Simulation summary

Calculations on AgZn2AlS4 (space group I-42m) with PET-MAD-S 1.6 (machine-learned potential) yield an elastic constant C44 of 35.58 GPa, a Poisson's ratio (Hill average) of 0.337, a longitudinal speed of sound in a polycrystal of 5.105 km/s, a transverse speed of sound in a polycrystal of 2.534 km/s and an elastic Debye temperature of 309.8 K.

With DFT-r2SCAN, we obtain for Fe3SnAl2 (space group P4/mmm) (remark: doubtful: it relaxed to a cell whose proportions differ from the given one's by over 8%) an elastic constant C44 of 32.85 GPa and a largest spin moment on one atom of 2.386 μB.

With PET-MAD-S 1.6 (machine-learned potential), we obtain for Mg4ZnO5 (space group I4/m) an elastic constant C44 of 142.9 GPa, a Poisson's ratio (Hill average) of 0.201, a longitudinal speed of sound in a polycrystal of 8.677 km/s, a transverse speed of sound in a polycrystal of 5.308 km/s and an elastic Debye temperature of 828.3 K.

With PET-MAD-S 1.6 (machine-learned potential), we obtain for SrMgPd2Zn (space group I-4m2) an elastic constant C44 of 26.96 GPa, a Poisson's ratio (Hill average) of 0.340, a longitudinal speed of sound in a polycrystal of 3.927 km/s, a transverse speed of sound in a polycrystal of 1.932 km/s and an elastic Debye temperature of 235.1 K.

With MACE-MPA-0 (machine-learned potential), we obtain for Y3GaAl2N6 (space group P3m1) an elastic constant C44 of 17.94 GPa, a Poisson's ratio (Hill average) of 0.390, a longitudinal speed of sound in a polycrystal of 5.958 km/s, a transverse speed of sound in a polycrystal of 2.526 km/s and an elastic Debye temperature of 347.7 K.

With PET-OMAD-S (machine-learned potential), we obtain for MgRhZn (space group I4mm) an elastic constant C44 of 71.86 GPa, a Poisson's ratio (Hill average) of 0.282, a longitudinal speed of sound in a polycrystal of 4.756 km/s, a transverse speed of sound in a polycrystal of 2.619 km/s and an elastic Debye temperature of 354.9 K.

Calculations on Ga7P5As2 (space group R3m) with SevenNet-l3i5+D3(BJ) (machine-learned potential) yield an elastic constant C44 of 30.89 GPa, a Poisson's ratio (Hill average) of 0.292, a Vickers hardness (empirical estimate) of 5.386 GPa, a longitudinal speed of sound in a polycrystal of 5.185 km/s, a transverse speed of sound in a polycrystal of 2.812 km/s and an elastic Debye temperature of 339.4 K.

With MACE-MPA-0 (machine-learned potential), we obtain for Zr3Sc3Ru2Pd4 (space group I4/mmm) an elastic constant C44 of 44.47 GPa, a Poisson's ratio (Hill average) of 0.358, a longitudinal speed of sound in a polycrystal of 4.820 km/s, a transverse speed of sound in a polycrystal of 2.264 km/s and an elastic Debye temperature of 288.8 K.

With PET-MAD-S 1.6 (machine-learned potential), we obtain for Ta2MoAlN2 (space group P4/nmm) an elastic constant C44 of 129.0 GPa, a Poisson's ratio (Hill average) of 0.284, a longitudinal speed of sound in a polycrystal of 5.746 km/s, a transverse speed of sound in a polycrystal of 3.154 km/s and an elastic Debye temperature of 454.3 K.

With DFT-PBEsol, we obtain for Ti2As3S (space group P4mm) an elastic constant C44 of 52.37 GPa, a Drude plasma energy (mean over directions) of 3.827 eV, a Drude plasma energy (in the basal plane) of 4.609 eV, a Drude plasma energy (along c) of 1.208 eV, a resistivity times mean free path, ρλ (mean over directions) of 22.27 10⁻¹⁶ Ω m² and a resistivity times mean free path, ρλ (in the basal plane) of 15.89 10⁻¹⁶ Ω m².

With PET-OMAD-S (machine-learned potential), we obtain for Pt3Pd5 (space group R-3m) an elastic constant C44 of 41.95 GPa, a Poisson's ratio (Hill average) of 0.396, a longitudinal speed of sound in a polycrystal of 4.360 km/s, a transverse speed of sound in a polycrystal of 1.809 km/s and an elastic Debye temperature of 249.0 K.

Calculations on TiNi2Si2 (space group I4/mmm) with PET-OMat-S (machine-learned potential) yield an elastic constant C44 of 67.50 GPa, a Poisson's ratio (Hill average) of 0.348, a longitudinal speed of sound in a polycrystal of 6.435 km/s, a transverse speed of sound in a polycrystal of 3.103 km/s and an elastic Debye temperature of 442.5 K.

With PET-MAD-S 1.6 (machine-learned potential), we obtain for RbIn2TlSe4 (space group P-6m2) an elastic constant C44 of 20.89 GPa, a Poisson's ratio (Hill average) of 0.285, a longitudinal speed of sound in a polycrystal of 3.339 km/s, a transverse speed of sound in a polycrystal of 1.832 km/s and an elastic Debye temperature of 200.3 K.

With PET-OMAD-S+D3(BJ) (machine-learned potential), we obtain for KLiMgTe2 (space group P3m1) an elastic constant C44 of 18.50 GPa, a Poisson's ratio (Hill average) of 0.262, a longitudinal speed of sound in a polycrystal of 3.535 km/s, a transverse speed of sound in a polycrystal of 2.009 km/s and an elastic Debye temperature of 217.1 K.

With DFT-PBEsol, we obtain for ZrNbVW (space group F-43m) an elastic constant C44 of 30.35 GPa, a Drude plasma energy (mean over directions) of 7.070 eV, a resistivity times mean free path, ρλ (mean over directions) of 4.865 10⁻¹⁶ Ω m², a Poisson's ratio (Hill average) of 0.397, a longitudinal speed of sound in a polycrystal of 4.779 km/s and a transverse speed of sound in a polycrystal of 1.978 km/s.

With PET-OMAD-S (machine-learned potential), we obtain for BAl4N2As3 (space group I-4m2) an elastic constant C44 of 85.53 GPa, a Poisson's ratio (Hill average) of 0.296, a Vickers hardness (empirical estimate) of 8.153 GPa, a longitudinal speed of sound in a polycrystal of 6.799 km/s, a transverse speed of sound in a polycrystal of 3.659 km/s and an elastic Debye temperature of 489.9 K.

With DFT-PBEsol, we obtain for Ga7P4As2Sb (space group R3m) an elastic constant C44 of 39.10 GPa, a Poisson's ratio (Hill average) of 0.251, a Vickers hardness (empirical estimate) of 6.545 GPa, a longitudinal speed of sound in a polycrystal of 5.225 km/s, a transverse speed of sound in a polycrystal of 3.013 km/s and an elastic Debye temperature of 355.7 K.

Calculations on Ca2AuAs (space group R3m) with MACE-MPA-0 (machine-learned potential) yield an elastic constant C44 of 10.25 GPa, a Poisson's ratio (Hill average) of 0.332, a longitudinal speed of sound in a polycrystal of 3.194 km/s, a transverse speed of sound in a polycrystal of 1.603 km/s and an elastic Debye temperature of 174.9 K.

With DFT-HSE06, we obtain for MgCoGa (space group I4mm) (remark: doubtful) an elastic constant C44 of 62.26 GPa, a Poisson's ratio (Hill average) of 0.276, a longitudinal speed of sound in a polycrystal of 4.729 km/s, a transverse speed of sound in a polycrystal of 2.630 km/s and an elastic Debye temperature of 349.7 K.

Calculations on MgTiAuLi (space group F-43m) with DFT-PBEsol yield an elastic constant C44 of 88.56 GPa, a Poisson's ratio (Hill average) of 0.232, a longitudinal speed of sound in a polycrystal of 4.925 km/s, a transverse speed of sound in a polycrystal of 2.911 km/s and an elastic Debye temperature of 381.4 K.

With PET-MAD-S 1.6 (machine-learned potential), we obtain for KLiCdO2 (space group P3m1) an elastic constant C44 of 33.46 GPa, a Poisson's ratio (Hill average) of 0.286, a longitudinal speed of sound in a polycrystal of 4.941 km/s, a transverse speed of sound in a polycrystal of 2.705 km/s and an elastic Debye temperature of 368.6 K.

With DFT-PBEsol, we obtain for In3Al2AsSb4 (space group R3m) an elastic constant C44 of 21.25 GPa, a Poisson's ratio (Hill average) of 0.291, a Vickers hardness (empirical estimate) of 3.585 GPa, a longitudinal speed of sound in a polycrystal of 3.959 km/s, a transverse speed of sound in a polycrystal of 2.151 km/s and an elastic Debye temperature of 227.2 K.

Calculations on MgCu2In (space group Fm-3m) with DFT-PBEsol yield an elastic constant C44 of 74.37 GPa and a Poisson's ratio (Hill average) of 0.319.

With DFT-PBEsol, we obtain for Ni3Zn3Si (space group R-3m) an elastic constant C44 of 46.20 GPa, a Poisson's ratio (Hill average) of 0.356, a longitudinal speed of sound in a polycrystal of 5.425 km/s, a transverse speed of sound in a polycrystal of 2.564 km/s and an elastic Debye temperature of 370.3 K.

Calculations on InAl4P3Sb2 (space group R3m) with PET-OMAD-S (machine-learned potential) yield an elastic constant C44 of 25.89 GPa, a Poisson's ratio (Hill average) of 0.303, a Vickers hardness (empirical estimate) of 4.373 GPa, a longitudinal speed of sound in a polycrystal of 5.214 km/s, a transverse speed of sound in a polycrystal of 2.772 km/s and an elastic Debye temperature of 316.9 K.

Calculations on Ti5WC3 (space group P3m1) with DFT-PBEsol yield an elastic constant C44 of 39.09 GPa, a Poisson's ratio (Hill average) of 0.304, a longitudinal speed of sound in a polycrystal of 6.351 km/s, a transverse speed of sound in a polycrystal of 3.370 km/s and an elastic Debye temperature of 480.8 K.

With DFT-PBEsol, we obtain for MnBeZn2O4 (space group I-42m) an elastic constant C44 of 73.38 GPa, a largest spin moment on one atom of 4.020 μB, a Poisson's ratio (Hill average) of 0.352, a longitudinal speed of sound in a polycrystal of 6.602 km/s, a transverse speed of sound in a polycrystal of 3.151 km/s and an elastic Debye temperature of 482.1 K.

With MACE-MPA-0 (machine-learned potential), we obtain for AgLa2 (space group P4/mmm) an elastic constant C44 of 23.24 GPa, a Poisson's ratio (Hill average) of 0.295, a longitudinal speed of sound in a polycrystal of 2.984 km/s, a transverse speed of sound in a polycrystal of 1.610 km/s and an elastic Debye temperature of 170.7 K.

With PET-OMAD-S+D3(BJ) (machine-learned potential), we obtain for GaAlS2 (space group P-6m2) an elastic constant C44 of 14.98 GPa and a Poisson's ratio (Hill average) of 0.247.

With SevenNet-0 (machine-learned potential), we obtain for Sr2GeAl7 (space group P-4m2) an elastic constant C44 of 9.11 GPa, a Poisson's ratio (Hill average) of 0.392, a longitudinal speed of sound in a polycrystal of 4.489 km/s, a transverse speed of sound in a polycrystal of 1.889 km/s and an elastic Debye temperature of 225.8 K.

With PET-MAD-S 1.6 (machine-learned potential), we obtain for CaPdAgZn (space group R3m) an elastic constant C44 of 19.54 GPa, a Poisson's ratio (Hill average) of 0.293, a longitudinal speed of sound in a polycrystal of 3.679 km/s, a transverse speed of sound in a polycrystal of 1.990 km/s and an elastic Debye temperature of 240.8 K.

With GFN1-xTB (tight binding), we obtain for Ga5P2As2Sb (space group R3m) an elastic constant C44 of 24.61 GPa, a Poisson's ratio (Hill average) of 0.308, a Vickers hardness (empirical estimate) of 4.054 GPa, a longitudinal speed of sound in a polycrystal of 4.555 km/s, a transverse speed of sound in a polycrystal of 2.400 km/s and an elastic Debye temperature of 275.8 K.